adsorbate-free AlN(10$\bar{1}$0), neutral Sn atom on Al's site, cell cross-section 1.23 nm² parallel to the surface / r2SCAN+rVV10 (remark: the reference's carrier lies at the surface, so it depends on that one's depth) / mean Sn–host bond length ⟨d⟩ at a site in the outermost atomic layer: 2.10 Å / mean Sn–host bond length d$_{avg}$ at a site in the second atomic layer: 2.05 Å / ⟨d(Sn–host)⟩ for Sn in atomic layer 3: 2.05 Å / average Sn–host bond length in the fourth layer: 2.03 Å / mean bond length ⟨d(Sn–host)⟩ for Sn at a site in the 6th atomic layer: 2.03 Å